| formula | space group | system | method | conduction band minimum below the vacuum level [eV] |
|---|---|---|---|---|
| ordered Ga0.5Al0.5P (11-20) | R3m, no. 160 | 5.8 Å thick | DFT-PBE | 5.03 |
| monoclinic AlGaO3 (100) | C2/m, no. 12 | 5.8 Å thick | DFT-PBE | 3.76 |
| β-Cu2BaS2 (100) | - | 7.7 Å thick | DFT-PBEsol | 3.33 |
| TiGeO4 | Cmmm | (010) surface, 13.0 Å film | BLYP | 6.10 |